DFT results

Formula & System & Method & Remark & Result \\
\hline
α-cristobalite SiO2(101) with 4.9 single silanols per nm² & reaction O-SiH3* + AcOH → O-SiH2(OAc)* + H2 (co-reactant's ligand exchange; following O-H* + SiH3(NiPr2) → O-SiH3* + HNiPr2; the grafted Si is bonded to one O of the surface), 1.63 nm² cell & rev-vdW-DF2//r²SCAN+rVV10 & r2SCAN+rVV10 missed its lab check on barriers & activation energy E_a measured from the adsorbed state 1.06 eV; ΔE‡ relative to separated reactants 0.24 eV; E_a,rev (from adsorbed products) 1.37 eV \\
hydroxylated (-111) face of monoclinic-phase HfO2 with singly coordinated OH at 2.3 nm⁻² and bridging OH at 2.3 nm⁻² & band of the bend of OH bonded to Hf (one mode per cell) at the reacting site before the step O-H* + TiCl4 → O-TiCl3* + HCl, computational cell 1.3 nm² in area & PBEsol & such values missed their lab check in r2SCAN+rVV10 & ν̃_harm 689 cm-1 \\